4H-SiC, iridium-on-silicon substitution (Ir(Si)), 4H, Si(h) site, q = +1 by HSE06 (partly with r2SCAN force constants) + T-matrix (remark: not checked against measurements; the defect's scattering is probably a little low; a weak resonance can come from the cell's size; from a small supercell, whose images affect the defect strongly) => resonance frequency for phonon scattering 3.4 THz